a single Co adatom at a B step (with a triangular microfacet) of Rh(111)
functional: PBEsol
nearest-neighbor Rh distance at the step foot: 2.40 Å
atoms-in-molecules (Bader) charge at the step foot: 0.31 e
size of the Hirshfeld local spin moment at the step foot: 2.07 μ_B